First-principles data

Ba4ZnIn2 in I4/mmm | r2SCAN | Vzz(Ba): -6.67 ×10²¹ V/m² | η of the EFG at Ba: 0.97 | magnitude of e²qQ/h at the Ba site: 38.1 MHz | max. NQR freq. (Ba): 21.8 MHz | Vzz(Zn): -1.95 ×10²¹ V/m² | η of the EFG at Zn: 0.00
LaCuAu4Ga2 in R-3m | r2SCAN | Vzz(La): 0.52 ×10²¹ V/m² | η of the EFG at La: 0.00 | magnitude of e²qQ/h at the La site: 2.57 MHz | max. NQR freq. (La): 0.552 MHz | Vzz(Cu): 1.45 ×10²¹ V/m² | η of the EFG at Cu: 0.00
Ba2CeUO6 in C2/m | r2SCAN+U | Vzz(Ba): -8.76 ×10²¹ V/m² | η of the EFG at Ba: 0.65 | magnitude of e²qQ/h at the Ba site: 50.0 MHz | max. NQR freq. (Ba): 26.7 MHz
beta-bismuth ferrite in Pnma | r2SCAN+U | Vzz(Bi): -14.1 ×10²¹ V/m² | η of the EFG at Bi: 0.10 | magnitude of e²qQ/h at the Bi site: 144 MHz | max. NQR freq. (Bi): 24.0 MHz | Vzz(Fe): 0.50 ×10²¹ V/m² | η of the EFG at Fe: 0.49
Hf2NbSn in P4/mmm | r2SCAN | Vzz(Hf): -2.26 ×10²¹ V/m² | η of the EFG at Hf: 0.00 | magnitude of e²qQ/h at the Hf site: 184 MHz | max. NQR freq. (Hf): 39.4 MHz | Vzz(Nb): 11.0 ×10²¹ V/m² | η of the EFG at Nb: 0.00
ZnCo3(P2O7)2 in P21/c | r2SCAN+U | Vzz(Zn): 9.76 ×10²¹ V/m² | η of the EFG at Zn: 0.15 | magnitude of e²qQ/h at the Zn site: 28.8 MHz | max. NQR freq. (Zn): 8.60 MHz
Ca2LaZn2In2 in R-3m | r2SCAN | Vzz(Ca): 1.11 ×10²¹ V/m² | η of the EFG at Ca: 0.00 | magnitude of e²qQ/h at the Ca site: 1.10 MHz | max. NQR freq. (Ca): 0.235 MHz | Vzz(La): 1.25 ×10²¹ V/m² | η of the EFG at La: 0.00
AgMn(SO4)2 in C2/m | r2SCAN+U | Vzz(S): -2.91 ×10²¹ V/m² | η of the EFG at S: 0.92 | magnitude of e²qQ/h at the S site: 4.89 MHz | max. NQR freq. (S): 2.77 MHz
Gd2Tl in P63/mmc | r2SCAN | Vzz(Tl): 7.38 ×10²¹ V/m² | η of the EFG at Tl: 0.05
Ca3Ni4Cu4 in I-43m | r2SCAN | Vzz(Ca): -3.52 ×10²¹ V/m² | η of the EFG at Ca: 0.00 | magnitude of e²qQ/h at the Ca site: 3.47 MHz | max. NQR freq. (Ca): 0.744 MHz | Vzz(Ni): -1.12 ×10²¹ V/m² | η of the EFG at Ni: 0.00
Rb6ZnTe4 in P63mc | r2SCAN+rVV10 | Vzz(Zn): -0.101 ×10²¹ V/m² | η of the EFG at Zn: 0.00 | magnitude of e²qQ/h at the Zn site: 0.297 MHz | max. NQR freq. (Zn): 0.089 MHz
SrNi12B6 in R-3m | r2SCAN | Vzz(Sr): 0.01 ×10²¹ V/m² | Vzz(B): 0.62 ×10²¹ V/m² | η of the EFG at B: 0.24 | magnitude of e²qQ/h at the B site: 0.608 MHz | max. NQR freq. (B): 0.307 MHz
C4H9NO2 in C2/c | r2SCAN+rVV10 | Vzz(N): 2.32 ×10²¹ V/m² | η of the EFG at N: 0.08 | magnitude of e²qQ/h at the N site: 1.15 MHz | max. NQR freq. (N): 0.882 MHz
Y2Ag3Si in Fmmm | r2SCAN | Vzz(Si): 0.87 ×10²¹ V/m² | η of the EFG at Si: 0.38
LaScRuO6 in P312 | r2SCAN | Vzz(O): 4.71 ×10²¹ V/m² | η of the EFG at O: 0.48 | magnitude of e²qQ/h at the O site: 2.92 MHz | max. NQR freq. (O): 0.840 MHz
La2P3N7 in C2/c | r2SCAN | Vzz(La): 11.0 ×10²¹ V/m² | η of the EFG at La: 0.09 | magnitude of e²qQ/h at the La site: 54.9 MHz | max. NQR freq. (La): 11.8 MHz